Computed values

Crystal; Space group; Functional; Remark; Volume per atom [Å^3/atom]
PdNb₄Ta₅; P4/mmm; r²SCAN; -; 18
RbCl3; P-1; r²SCAN; -; 40
ordered K₀.₅Rb₁.₅NaIrBr₆; Cm; PET-MAD-S 1.6 (machine-learned potential); -; 33
zinc-blende gallium bismide; F-43m; PET-MAD-S 1.6 (machine-learned potential); -; 32
Zn₂NiSc₃; Cmmm; GGA-PBEsol; -; 17
Sn₂Co₂Ca; I4/mmm; r²SCAN; -; 20
perovskite GaYO₃; Pnma; r²SCAN; -; 11
Ni5Si2; Cccm; r2SCAN+rVV10; -; 11
Rh₂YB₂C; I4/mmm; GGA-PBEsol; -; 12
ordered Cd₀.₂₅Hg₀.₇₅S; Amm2; GGA-PBEsol; -; 27
NiRu₃Mo₂; P-6m2; r²SCAN; doubtful; 14
ZnPd₅; C2/m; MACE-MPA-0 (machine-learned potential); -; 15
Ni₆HfSi₆; P6/mmm; GGA-PBEsol; -; 12
BaSr2AlO; P4/mmm; r²SCAN; -; 29
IrMnZrSi; F-43m; GGA-PBEsol; -; 14
Zn₆IrCaBa; P3m1; LDA+SOC; -; 18
Ir₅V₃; Amm2; PET-OMat-S (machine-learned potential); -; 14
ordered Cd₀.₂Zn₀.₈Te; I-4; bond-order (force field); -; 29
ZrSe2Br2; P-1; PET-MAD-S 1.6+D3(BJ) (machine-learned potential); -; 28
AuAg₃K₄C₈; Fmmm; r²SCAN; -; 25
Cs₂As₂P; Fmmm; PBEsol+D3(BJ); -; 35
SnZrHf₂S₈; C2/m; r2SCAN+rVV10; -; 23
Ir₂VTiY; F222; vdW-DF3-opt2; -; 18
V₂ZrTe₆; C2/m; rVV10; -; 28